| compound | symmetry | method | result |
|---|---|---|---|
| ordered LaGa0.5Al0.5O3 | C2/m, No. 12 | r2SCAN+SOC | r2SCAN gap with the coupling 4.39 eV |
| Hf2Co | C2/m, No. 12 | r2SCAN | nearest neighbours (Hf–Co) 2.51 Å |